Q: What does r2SCAN-L give for YGa3 (space group I4/mmm)?
A: The density of states within about 0.4 eV of the Fermi level is 0.487 states/eV per atom.

Q: What does HISS give for MnFe8Pd2Ni (space group Pmm2) (+2.4% uniaxial strain parallel to [001])?
A: The density of states within about 0.4 eV of the Fermi level is 0.329 states/eV per atom, the spin polarisation near the Fermi level is -48.69 % and the largest spin moment on one atom is 3.804 μB.

Q: What does hybrid DFT (HSE06) give for ZrMo2SnSe8 (space group P2/m)?
A: The density of states within about 0.4 eV of the Fermi level is 0.210 states/eV per atom.

Q: What does DFT (r2SCAN) give for Hf2Ti2Hg2AlGa (space group Pmm2)?
A: The density of states within about 0.4 eV of the Fermi level is 0.792 states/eV per atom.

Task: estimate the DFT (LDA) result for AgAlSe2 (space group Amm2).
Answer: density of states within about 0.4 eV of the Fermi level 0.171 states/eV per atom

Task: estimate the hybrid DFT (HSE06) result for Gd3MgCd12 (space group P-6m2).
Answer: density of states within about 0.4 eV of the Fermi level 0.398 states/eV per atom, spin polarisation near the Fermi level -12.40 % and largest spin moment on one atom 7.327 μB

Task: estimate the N12 result for MnPt2Pd8 (space group C2/m) (ferromagnetic configuration).
Answer: density of states within about 0.4 eV of the Fermi level 1.376 states/eV per atom, spin polarisation near the Fermi level 9.52 % and largest spin moment on one atom 3.742 μB

Task: estimate the DFT (PBEsol) result for MnFePtNi (space group Pmmm) (at 3 GPa).
Answer: density of states within about 0.4 eV of the Fermi level 0.906 states/eV per atom and largest spin moment on one atom 2.966 μB

Task: estimate the DFT (r2SCAN) result for VN (space group I4/mmm) (on the lattice of MnN).
Answer: density of states within about 0.4 eV of the Fermi level 0.947 states/eV per atom

Task: estimate the SCAN result for TaMoSi (space group Pnma).
Answer: density of states within about 0.4 eV of the Fermi level 0.626 states/eV per atom

Task: estimate the rMS-RPBEl result for Sn3CuNi2 (space group R-3c) (at the lattice parameters of Sn3CuAg2).
Answer: density of states within about 0.4 eV of the Fermi level 0.619 states/eV per atom

Q: What does hybrid DFT (HSE06) give for Ti2Co3Ge (space group P63/mmc) (on the lattice of Hf2Co3Ge)?
A: The density of states within about 0.4 eV of the Fermi level is 0.655 states/eV per atom.